Computed values

Cu12Mo3O16(SO4)5 (space group Pm, no. 6) by r2SCAN+U (remark: not an altermagnet) => spin polarisation of the current along its most favourable direction 0.00 %, maximum altermagnetic spin splitting 0.00 eV, average altermagnetic (AM) splitting of opposite-spin bands 0.000 eV
LiCr2O4 (space group Fd-3m) by r2SCAN+U (remark: not an altermagnet) => spin polarisation of the current along its most favourable direction 0.00 %, maximum altermagnetic spin splitting 0.00 eV, average altermagnetic (AM) splitting of opposite-spin bands 0.000 eV